{"compound": "RuCo3PtSi10", "space_group": "Cm", "system": "at 12 GPa", "method": "PBEsol", "volume [Å³ per atom]": 12.7}
{"compound": "Sb2Sn2O7", "space_group": "Fd-3m", "method": "MACE-MPA-0 (machine-learned potential)", "volume [Å³ per atom]": 13.6}